{"formula": "a-Si3N4 with an areal density of 4.3 per nm² for NH2 and 4.3 per nm² for NH", "case": "BCl3 adsorbed, 1.16 nm² cell", "xc": "transition-state theory on HSE06-D3(BJ)//r2SCAN+rVV10", "remark": "not checked against measurements; includes a surface proton's move; one patch of a glass that a learned potential made; the slab has a lower form", "Arrhenius activation energy of molecular desorption (250 °C) [eV]": 1.87, "log10 of the rate constant of molecular desorption in s⁻¹ (150 °C)": -4.8, "log10 of the rate constant of molecular desorption in s⁻¹ (250 °C)": -0.6, "log10 of the rate constant of molecular desorption in s⁻¹ (350 °C)": 2.3, "log10 of the rate constant of molecular desorption in s⁻¹ (450 °C)": 4.4}
{"formula": "gas-phase ion-pair formation e⁻ + Si(nPr)F2 → SiF2⁻ + nPr⁺ (rearranged) + e⁻", "xc": "CCSD(T)//ωB97X-D3(BJ)", "remark": "not checked against measurements", "thermochemical threshold energy at 0 K [eV]": 8.64}
{"formula": "a-SiO2 with a surface OH coverage of 4.1 per nm²", "case": "reaction O-[C4H12NSi]* + HfCp(OMe)3 → O-Hf(C5H5)(OMe)2* + [C4H12NSi]OMe (HfCp(OMe)3 = (cyclopentadienyl)trimethoxohafnium) at a full inhibitor layer of bis(dimethylamino)dimethylsilane (bound by SiMe2(NMe2)2 + H* → SiC4H12N* + C2H7N; 2.1 per nm²), less one molecule per cell,, 1.45 nm² cell", "xc": "r2SCAN+rVV10", "remark": "not checked against measurements; one patch of a glass that a learned potential made; the reference layer relaxed to a lower form; the slab has a lower form", "reaction energy (from the separated reactants to the adsorbed products) [eV]": -0.17, "reaction energy (from the separated reactants to the separated products) [eV]": -0.04}
{"formula": "gas-phase dissociation (SiMe2OMe)2O → CH3OSi(CH3)2OSi(CH3)2OCH2 + H", "case": "parent molecule: 1,3-dimethoxytetramethyldisiloxane", "xc": "PBE0-D3(BJ)//ωB97X-D3(BJ)", "remark": "not checked against measurements", "bond dissociation energy at 0 K [eV]": 3.91}
{"formula": "gaseous Mg(SMe)2", "case": "name: bis(methanethiolato)magnesium", "xc": "ωB97X-D3(BJ)", "Mg-S distance (center to ligand) [Å]": 2.272, "S-Mg-S angle [degrees]": 179}
{"formula": "an N vacancy near the interface of Si3N4 on the polar faces of GaN", "case": "1.2 Å into the amorphous Si3N4 from interface 1, the Ga face, (0001), of GaN against Si3N4, at a site bonded to 1 Ga + 2 Si, Fermi level at the VBM of GaN, against N2 molecules", "xc": "HSE", "remark": "one site in one model; not checked against measurements", "formation energy (charge +3) [eV]": -0.33, "formation energy (charge +2) [eV]": 0.83, "formation energy (charge +1) [eV]": 1.39, "formation energy (charge 0) [eV]": 4.10, "formation energy (charge -1) [eV]": 7.00}
{"formula": "Mo", "sg": "Im-3m", "case": "free-standing 0.6 nm diameter [111] nanowire, 5 atoms per repeat", "xc": "RPBE on rescaled r2SCAN geometries", "remark": "not checked against measurements", "excess energy over the bulk crystal (0 K) [eV/atom]": 1.819, "excess energy per nominal surface area (0 K) [J/m²]": 2.77}
{"formula": "GaN (wurtzite), Lu content 8.33% of cation sites", "case": "(0001) film at +1% biaxial strain, one quasi-random Ga44Lu4N48 cell", "xc": "r2SCAN+rVV10", "remark": "this method missed its lab check", "optical permittivity perpendicular to c": 5.60, "optical permittivity along c": 5.70}
{"formula": "sigma-5 (310)[001] symmetric tilt grain boundary in fcc Cu with Sb impurity", "case": "one solute atom per 0.81 nm²", "xc": "r²SCAN", "remark": "this method missed its lab check", "segregation energy from a substitutional site in bulk Cu (negative if bound) (most stable site) [eV]": -1.00}
{"formula": "gaseous Nb(OEt)3⁻", "case": "doublet, anion of: triethoxoniobium", "xc": "ωB97X-D3(BJ)", "remark": "the ion is at best metastable", "zero-point energy [eV]": 5.686}
{"formula": "fcc vanadium dihydride", "xc": "RPBE//rev-vdW-DF2", "remark": "not checked against measurements", "formation energy [eV per atom]": -0.12}
{"formula": "loss of H⁻ from TiHCl2 on gas-phase electron attachment to leave neutral TiCl2", "xc": "PBE0-D3(BJ)//ωB97X-D3(BJ)", "remark": "not checked against measurements", "thermochemical threshold energy at 0 K [eV]": 1.75}
{"formula": "short-circuited capacitor of tetragonal P4mm BaTiO3(001) with TiC(001) electrodes", "case": "16 cation planes thick, ending in TiO2 below and BaO above, rock-salt TiC strained to fit the film, abrupt single-domain model", "xc": "PBEsol with a finer k-mesh on r2SCAN+rVV10 geometries", "remark": "not checked against measurements; the electrode is strained by up to 8.2%", "energy difference between the polarities (polarized up minus down) [J/m²]": 0.31}
{"formula": "equilibrium C5H8NO4⁻(aq) ⇌ C5H7NO4²⁻(aq) + H⁺(aq)", "case": "ligand, in any protonation state: L-glutamate", "xc": "PBE0-D3(BJ)/SMD//B3LYP-D4 with no outer waters and a literature proton hydration energy", "remark": "the same calculation in ωB97M-V/SMD missed its lab check; the method's mean absolute error on like measurements is 3.8 log units", "pKa at 25 °C": 16.9}
{"formula": "V_O near an interface of HfO2/SiO2/Si(001)", "case": "0.1 Å into the amorphous HfO2 from interface 2, the first interface of SiO2 with HfO2, at a site bonded to 2 Hf + 1 Si", "xc": "r²SCAN", "remark": "one site in one model; one charge is only metastable; the defect moves or rebonds away from this site; includes a wider rearrangement of the stack; not converged with the cell's size; a lower structure may be missing; the same calculation in HSE06 missed its lab check", "transition level above valence band of Si (+2/+1) [eV]": 1.78}
{"formula": "P42/nmc tetragonal HfO2, Sm on 6.25% of cation sites, compensating O vacancies on 1.56% of O sites", "case": "stress-free, one quasi-random Hf30Sm2O63 cell", "xc": "r2SCAN+rVV10", "remark": "the tetragonal cell is distorted, and is tetragonal only on average", "volume per cation site [Å³]": 33.34}
{"formula": "the gas-phase dissociative electron attachment e⁻ + LaCl3(PH3) → LaCl3⁻ + PH3", "xc": "PBE0-D3(BJ)//ωB97X-D3(BJ)", "remark": "not checked against measurements", "thermochemical threshold energy at 0 K [eV]": -0.76}
{"formula": "polar orthorhombic (Pca21) HfO2 with Ce on 6.25% of the cation sites", "case": "(001) film at +1% biaxial strain, one quasi-random Hf30Ce2O64 cell, single domain, axis 1 the long one and 3 along the polarization as counted from fluorite", "xc": "r²SCAN", "remark": "not checked against measurements", "piezoelectric constant d33,f of a clamped film (along its normal) [pm/V]": -4.48}
{"formula": "wurtzite GaN with Sc on 8.33% of the cation sites", "case": "(0001) film at -2% biaxial strain, one quasi-random Ga44Sc4N48 cell", "xc": "r2SCAN+rVV10", "remark": "not checked against measurements", "static permittivity perpendicular to c (at fixed strain)": 9.40, "static permittivity along c (at fixed strain)": 10.70}
{"formula": "initially bare Si(100), with buckled dimers (p(2×2)), after adsorbing 13.5 H per nm²", "case": "1.18 nm² cell", "xc": "r2SCAN+rVV10", "remark": "a rebuilt layer, which a real surface needn't reach; from a provisional projection", "mean H-Si ICOHP (added H bonded to 1 Si) [eV]": -6.08, "mean H-Si bond order ICOBI (added H bonded to 1 Si)": 0.94}
{"formula": "cubic gold", "sg": "Fm-3m", "case": "substitutional In on the Au site at the maximum of the generalized stacking fault energy (GSFE) curve for 1/6[11-2] slip on the (111) plane", "xc": "PBEsol on r2SCAN geometries", "remark": "not checked against measurements", "segregation energy (on the site nearest the fault plane, negative if bound) [eV]": -0.076}
{"formula": "hexagonal gallium(III) nitride", "sg": "P6_3mc", "case": "N-site H at an a-type TED, Burgers vector 1/3⟨11-20⟩, line along [0001], glide plane (1-100), core structure: 5/7 ring, one defect per 10.4 Å of line", "xc": "HSE06 on r2SCAN geometries", "remark": "the same calculation in r2SCAN missed its lab check in Si", "binding energy to the dislocation (positive if they attract, Fermi level 1.6 eV above the valence band) [eV]": 4.26, "binding energy to the dislocation (positive if they attract, Fermi level 2.8 eV above the valence band) [eV]": 5.62}
{"formula": "C", "sg": "Fd-3m", "case": "Mn on C's site, charge -1", "xc": "r²SCAN", "distance from Mn to C (the 4 nearest C) [Å]": 1.75, "stretching force constant between Mn and C (the 4 nearest C) [eV/Å²]": 28.0}
{"formula": "a single F adatom on bare TiN(111), ending in Ti", "xc": "RPBE", "remark": "the same calculation in r2SCAN+rVV10 missed its lab check on barriers; the program warned about an electronic state; the slab's magnetism may be an artefact", "hopping diffusion barrier in the easiest direction [eV]": 0.275}
{"formula": "I2(ads) on Si-terminated MoSi2(112), tetragonal phase", "xc": "rev-vdW-DF2", "shortest bond from adsorbate I to surface Si [Å]": 2.58, "I-I bond length within the adsorbate [Å]": 2.98}
{"formula": "solid Zr(C7H7)(C5H4Me) (C7H7 has SMILES C1=CC=C[CH-]C=C1)", "case": "molecular crystal, space group P21/c, 4 formula units per primitive cell", "xc": "rev-vdW-DF2", "remark": "this method missed its lab check on differences between like compounds; this functional's sublimation energies depend on the pseudopotentials", "static sublimation energy (no vibrations) [kJ/mol]": 107.0, "sublimation enthalpy at 298 K [kJ/mol]": 101.3, "energy to separate the crystal into unrelaxed molecules [kJ/mol]": 108.8, "energy change of a free molecule on relaxing from its shape in the crystal [kJ/mol]": -1.8}
{"formula": "the 180° domain wall on (31-40) in wurtzite InN", "case": "an IDB* with a kink every 3½ cells, whose step moves those kinks, at -4% biaxial strain across the polar axis", "xc": "LDA on r2SCAN+rVV10 geometries", "remark": "not checked against measurements; one structure has almost no gap", "wall energy [mJ/m²]": 311.3, "barrier for the whole wall to move one step [mJ/m²]": 166.1}
{"formula": "orthorhombic dinickel silicide(101) surface", "sg": "Pnma", "case": "outer planes as cut: Ni/Ni/Ni/Si at depths of 0.0/0.3/0.4/0.7 Å, axes: 5.0 × 3.7 × 7.0 Å", "lab value": "Ni2Si (Pnma): work function = 4.94 eV", "xc": "optB88-vdW//rev-vdW-DF2", "remark": "not checked against measurements", "work function [eV]": 5.00}
{"formula": "HF-adsorbed bixbyite In2O3(111) (1.7 HF/nm², initially bare)", "case": "1.78 nm² cell", "xc": "HSE06//r2SCAN+rVV10", "shift of the vacuum level from the unmodified surface (against the potential deep in the slab) [eV]": -0.32}
{"formula": "amorphous oxide with a metal composition of In:Ga:Zn = 2:2:1", "case": "O atom (of a hydroxyl; neighbours Zn at 1.99 Å (which has 4 O), Ga at 2.05 Å (5 O), In at 2.24 Å (4 O); H at 0.977 Å; 0.98 Å from the defect) at interstitial H (charge -1; as a hydroxyl; nearest metals Ga at 2.3 Å, In at 2.4 Å, In at 2.4 Å, Zn at 2.5 Å and Ga at 2.5 Å)", "xc": "LAK on r2SCAN geometries", "remark": "such values missed their lab check; a learned potential made the glass; it may ionize in a larger cell; metals trap two of the electrons, and in HSE06 such forms are almost never as stable as charge +1", "quadrupole coupling C_Q of ¹⁷O [MHz]": -5.75, "field-gradient asymmetry η": 0.62}
{"formula": "gas-phase dissociative electron attachment e⁻ + HfCp(OMe) → HfCp + OCH3⁻", "xc": "B2GP-PLYP-D3(BJ)//ωB97X-D3(BJ)", "remark": "not checked against measurements; spin-contaminated", "thermochemical threshold energy at 0 K [eV]": 3.89}
{"formula": "an isolated pair of neutral Cr and Bi atoms", "case": "lowest electronic state found, head-on collision, by centre-of-mass energy", "xc": "scalar-relativistic CCSD(T)", "remark": "not checked against measurements; lacks spin-orbit coupling, which matters here; less sure, as one determinant describes the pair poorly", "distance of closest approach (at 100 eV) [Å]": 1.174}